| Crystal | Symmetry | Theory | Result |
|---|---|---|---|
| Fe14CoAl | Cmmm, orthorhombic | DFT-r2SCAN | Fe 3d orbital occupancy per atom 6.8; barycentre of the filled part of the Fe 3d band referenced to the Fermi energy -2.43 eV; Co 3d orbital occupancy per atom 7.7; barycentre of the filled part of the Co 3d band referenced to the Fermi energy -2.73 eV; Al 3p orbital occupancy per atom 2.8; barycentre of the filled part of the Al 3p band referenced to the Fermi energy -3.89 eV |
| Ba4Rh3NbO12 | R-3m, rhombohedral | DFT-r2SCAN | Pugh's ductility index (B/G) 2.27; longitudinal wave velocity 5.63 km s⁻¹; shear sound velocity 2.97 km s⁻¹; Debye-averaged speed of sound 3.32 km s⁻¹; characteristic Debye temperature Θ 413 K; minimum lattice thermal conductivity 1.1 W/mK |
| Ca2Ag3In5 | Cmc21, orthorhombic | DFT-r2SCAN | formation energy from the elements -0.35 eV per atom |
| Zr2Ti4Ga3N3 | C2/c | DFT-r2SCAN | Zr 4d projected DOS at the Fermi level (states/eV per Zr atom) 0.44; Ti 3d projected DOS at the Fermi level (states/eV per Ti atom) 0.70; Ga 4s projected DOS at the Fermi level (states/eV per Ga atom) 0.021; Ga 4p projected DOS at the Fermi level (states/eV per Ga atom) 0.11; N 2p projected DOS at the Fermi level (states/eV per N atom) 0.048 |
| Ba2LaFe3O8 | P4/mmm, tetragonal | r2SCAN+U shifted to the HSE06 gap | theoretical offset of the absorption onset above the band gap 0.89 eV; photon energy hν at the 10 per micron onset of direct absorption 3.80 eV; optical absorption coefficient for vertical transitions at a wavelength of 589 nm 0.00 per μm; theoretical maximum power conversion efficiency of a 0.5 μm thick solar cell from direct absorption 2.7 % |
| CaLa2NpN4 | Fmm2, orthorhombic | DFT-HSE06 | theoretical Eg 0.94 eV |
| La3Zn3In2 | Cmcm | DFT-r2SCAN | real part of the dielectric function at 633 nm -1.7; imaginary permittivity ε″ at 633 nm 23 |
| C15H18O3S | P21, monoclinic | r2SCAN+rVV10 | electric field gradient (EFG) Vzz at sulfur nuclei -1.27 ×10²¹ V/m²; ηQ(S) 0.41; abs(CQ) for S 2.13 MHz; max. NQR freq. (S) 1.10 MHz |